| formula | system | theory | remark | result |
|---|---|---|---|---|
| 180° domain wall of (100) orientation in ZrO₂ in its polar orthorhombic Pca2_1 structure | under a biaxial strain of -1% in the two directions perpendicular to the polar axis, with the tetragonal pattern kept and the polar layers in register | r2SCAN+rVV10 | not checked against measurements | domain wall formation energy per unit area 233.8 mJ/m²; coherent domain-wall motion barrier per step, with O kept in its cation tetrahedron 54.3 mJ/m²; field that eliminates the Peierls barrier for rigid wall motion at 0 K, with oxygen retained in its cation tetrahedron 4.9 MV/cm; polarisation change across the wall, with oxygen remaining in its cation tetrahedron 114.3 μC/cm2; excess length normal to the domain wall 0 pm |
| 180° domain wall of (100) orientation in Hf₀.₅Zr₀.₅O₂ in its polar orthorhombic Pca2_1 structure | with the tetragonal pattern reversed and the polar layers in register, cations ordered in planes that alternate along c, at +2% biaxial strain across the polar axis | LDA on r2SCAN+rVV10 geometries | not checked against measurements | domain wall formation energy per unit area 298.5 mJ/m²; energy barrier for rigid translation of the entire wall by one step, O crossing the cation plane 29.3 mJ/m² |
| the 180° domain wall on (010) in polar orthorhombic (Pca21) HfO2 | with the tetragonal pattern reversed and the polar layers in register, which is locally Pbca, strained across the polar axis by 0% along a and +3% along b | r2SCAN+rVV10 | not checked against measurements | domain wall formation energy per unit area -11 mJ/m²; energy barrier for rigid translation of the entire wall by one step, O crossing the cation plane 261.7 mJ/m²; field that removes the barrier for the whole wall to move at 0 K (with oxygen crossing the cation plane) 17 MV/cm; change in polarisation across the wall, with O crossing the cation plane 137.2 μC/cm2; excess length normal to the domain wall -2 pm |
| (314̄0)-plane 180° domain wall of wz-GaN | kinked IDB*, kink spacing 3½ cells, migrating by kink motion, -3% biaxial strain perpendicular to the polar axis | HSE06 on r2SCAN+rVV10 geometries | not checked against measurements | domain wall formation energy per unit area 408.8 mJ/m²; areal energy barrier for rigid domain-wall motion by one step 196.5 mJ/m² |